At the optB88-vdW//r²SCAN+rVV10 level, the reaction [C2H3O2]* + Mo(cht)(CO)3 → [C2H3O2]Mo(cht)(CO)2* + CO (Mo(cht)(CO)3 = tricarbonyl(cycloheptatriene)molybdenum) at a full inhibitor layer of acetic acid (bound by AcOH + NH2* → C2H3O2* + NH3; 4.3 per nm²), less one molecule per cell, on amorphous Si3N4 with 4.3 NH2 and 4.3 NH per 100 Å² of surface (1.16 nm² cell) (remark: not checked against measurements; an unconfirmed saddle; its edge-sharing tetrahedra may be unusually reactive; one patch of a glass that a learned potential made; the slab has a lower form) shows a transition-state energy (relative to the separated reactants) of 0.53 eV and an activation barrier (from the adsorbed state) of 1.59 eV.

According to ωB97M-V//r²SCAN+rVV10, the reaction O-[C3H9Si]* + SiH2(NEt2)2 → O-SiH2(NEt2)* + [C3H9Si]NEt2 (SiH2(NEt2)2 = bis(diethylamino)silane) at a full inhibitor layer of (dimethylamino)trimethylsilane (bound by SiMe3(NMe2) + H* → SiC3H9* + C2H7N; 2.8 per nm²), less one molecule per cell, on a-SiO2 slab with 4.1 surface OH per nm² (1.45 nm² cell) (remark: not checked against measurements; from a constrained structure, not a true saddle; one patch of a glass that a learned potential made; the slab has a lower form) has a transition-state energy (relative to the separated reactants) of 1.22 eV and an activation barrier (from the adsorbed state) of 2.03 eV.

At the r²SCAN+rVV10 level, the reaction O-H* + Hf(MeCp)2Me2 → O-Hf(MeCp)Me2* + MeCpH (Hf(MeCp)2Me2 = dimethylbis(methylcyclopentadienyl)hafnium) at a full inhibitor layer of (dimethylamino)trimethylsilane (bound by SiMe3(NMe2) + H* → SiC3H9* + C2H7N; 2.5 per nm²), less one molecule per cell, on a-HfO2 slab with 6.7 surface OH per nm² (1.19 nm² cell) (remark: not checked against measurements; one patch of a glass that a learned potential made) shows a transition-state energy (relative to the separated reactants) of 1.59 eV, an activation barrier (from the adsorbed state) of 2.65 eV, a shift of the transition-state energy by the inhibitor (inhibited less uninhibited surface, each at its best site) of 1.64 eV, a reaction energy (from the separated reactants to the adsorbed products) of -0.58 eV and a reaction energy (from the separated reactants to the separated products) of -0.02 eV.

At the HSE06-D3(BJ)//r²SCAN+rVV10 level, the reaction WF6 → WF5* + F* at a full inhibitor layer of bis(dimethylamino)dimethylsilane (bound by SiMe2(NMe2)2 + H* → SiC4H12N* + C2H7N; 1.8 per nm²), less one molecule per cell, on a-Al2O3 slab with 7.2 surface OH per nm² (1.11 nm² cell) (remark: not checked against measurements; one patch of a glass that a learned potential made; other bonds change too; the slab has a lower form; the top may be a constrained point on the way into the layer) shows a transition-state energy (relative to the separated reactants) of -0.31 eV and a shift of the transition-state energy by the inhibitor (inhibited less uninhibited surface, each at its best site) of 1.19 eV.